Simulation summary

## an isolated pair of neutral Ru and Ir atoms, lowest electronic state found, head-on collision, by centre-of-mass energy
scalar-relativistic Hartree-Fock results
remark: not checked against measurements
apsis of the collision at 300 eV: 0.959 angstrom
apsis of the collision at 1000 eV: 0.730 angstrom
apsis of the collision at 3000 eV: 0.536 angstrom

## an isolated pair of neutral K and Zr atoms, lowest electronic state found, head-on collision, by centre-of-mass energy
scalar-relativistic r²SCAN results
remark: not checked against measurements; r2SCAN's free Zr atom has a configuration that isn't the lowest in CCSD(T)
apsis of the collision at 1 eV: 2.263 angstrom
apsis of the collision at 3 eV: 1.992 angstrom
apsis of the collision at 10 eV: 1.684 angstrom
apsis of the collision at 30 eV: 1.392 angstrom
apsis of the collision at 100 eV: 1.072 angstrom

## two-atom system of uncharged O and Xe in free space, b = 0 trajectory on the lowest electronic state found, as a function of relative translational energy
scalar-relativistic r²SCAN results
remark: not checked against measurements
apsis of the collision at 1000 eV: 0.4759 angstrom
apsis of the collision at 3000 eV: 0.3092 angstrom

## an isolated pair of neutral Mn and Cs atoms, lowest electronic state found, head-on collision, by centre-of-mass energy
scalar-relativistic Hartree-Fock results
remark: not checked against measurements
apsis of the collision at 1000 eV: 0.623 angstrom
apsis of the collision at 3000 eV: 0.4457 angstrom

## an isolated pair of neutral Sr and Cs atoms, lowest electronic state found, head-on collision, by centre-of-mass energy
scalar-relativistic r²SCAN results
remark: not checked against measurements
apsis of the collision at 1000 eV: 0.705 angstrom
apsis of the collision at 3000 eV: 0.4979 angstrom

## two-atom system of uncharged Kr and Sn in free space, b = 0 trajectory on the lowest electronic state found, as a function of relative translational energy
scalar-relativistic CCSD(T) results
remark: not checked against measurements
apsis of the collision at 1 eV: 2.458 angstrom
apsis of the collision at 3 eV: 2.169 angstrom
apsis of the collision at 10 eV: 1.835 angstrom
apsis of the collision at 30 eV: 1.529 angstrom
apsis of the collision at 100 eV: 1.197 angstrom
apsis of the collision at 300 eV: 0.930 angstrom

## an isolated pair of neutral Rb and Y atoms, lowest electronic state found, head-on collision, by centre-of-mass energy
scalar-relativistic PBE0 results
remark: not checked against measurements
apsis of the collision at 1000 eV: 0.635 angstrom
apsis of the collision at 3000 eV: 0.455 angstrom

## two-atom system of uncharged N and Cu in free space, b = 0 trajectory on the lowest electronic state found, as a function of relative translational energy
scalar-relativistic Hartree-Fock results
remark: not checked against measurements
apsis of the collision at 3000 eV: 0.2288 angstrom

## two-atom system of uncharged P and Tc in free space, b = 0 trajectory on the lowest electronic state found, as a function of relative translational energy
scalar-relativistic ωB97M-V results
remark: not checked against measurements
apsis of the collision at 1 eV: 1.643 angstrom
apsis of the collision at 3 eV: 1.580 angstrom
apsis of the collision at 10 eV: 1.442 angstrom
apsis of the collision at 30 eV: 1.252 angstrom
apsis of the collision at 100 eV: 1.006 angstrom
apsis of the collision at 300 eV: 0.773 angstrom

## an isolated pair of neutral Be and Ti atoms, lowest electronic state found, head-on collision, by centre-of-mass energy
scalar-relativistic CCSD(T) results
remark: not checked against measurements
apsis of the collision at 1 eV: 1.907 angstrom
apsis of the collision at 3 eV: 1.560 angstrom
apsis of the collision at 10 eV: 1.164 angstrom
apsis of the collision at 30 eV: 0.919 angstrom
apsis of the collision at 100 eV: 0.680 angstrom
apsis of the collision at 300 eV: 0.4601 angstrom

## two-atom system of uncharged Be and Zn in free space, b = 0 trajectory on the lowest electronic state found, as a function of relative translational energy
scalar-relativistic PBE0 results
remark: not checked against measurements
apsis of the collision at 1 eV: 1.923 angstrom
apsis of the collision at 3 eV: 1.622 angstrom
apsis of the collision at 10 eV: 1.260 angstrom
apsis of the collision at 30 eV: 0.946 angstrom
apsis of the collision at 100 eV: 0.681 angstrom
apsis of the collision at 300 eV: 0.4839 angstrom

## two-atom system of uncharged Sb and Pt in free space, b = 0 trajectory on the lowest electronic state found, as a function of relative translational energy
scalar-relativistic PBE0 results
remark: not checked against measurements; lacks spin-orbit coupling, which matters here
apsis of the collision at 1 eV: 1.909 angstrom
apsis of the collision at 3 eV: 1.846 angstrom
apsis of the collision at 10 eV: 1.706 angstrom
apsis of the collision at 30 eV: 1.518 angstrom
apsis of the collision at 100 eV: 1.264 angstrom

## two-atom system of uncharged S and Hf in free space, b = 0 trajectory on the lowest electronic state found, as a function of relative translational energy
scalar-relativistic CCSD(T) results
remark: not checked against measurements; lacks spin-orbit coupling, which matters here; less sure, as one determinant describes the pair poorly
apsis of the collision at 100 eV: 1.046 angstrom

## an isolated pair of neutral Be and O atoms, lowest electronic state found, head-on collision, by centre-of-mass energy
scalar-relativistic LDA results
remark: not checked against measurements
apsis of the collision at 1 eV: 0.957 angstrom
apsis of the collision at 3 eV: 0.925 angstrom
apsis of the collision at 10 eV: 0.844 angstrom
apsis of the collision at 30 eV: 0.714 angstrom
apsis of the collision at 100 eV: 0.4949 angstrom
apsis of the collision at 300 eV: 0.3157 angstrom

## two-atom system of uncharged Kr and Cs in free space, b = 0 trajectory on the lowest electronic state found, as a function of relative translational energy
scalar-relativistic CCSD(T) results
remark: not checked against measurements
apsis of the collision at 1 eV: 2.799 angstrom
apsis of the collision at 3 eV: 2.454 angstrom
apsis of the collision at 10 eV: 2.057 angstrom
apsis of the collision at 30 eV: 1.682 angstrom
apsis of the collision at 100 eV: 1.287 angstrom
apsis of the collision at 300 eV: 0.969 angstrom

## an isolated pair of neutral C and Ca atoms, lowest electronic state found, head-on collision, by centre-of-mass energy
scalar-relativistic ωB97M-V results
remark: not checked against measurements
apsis of the collision at 1000 eV: 0.3211 angstrom
apsis of the collision at 3000 eV: 0.1922 angstrom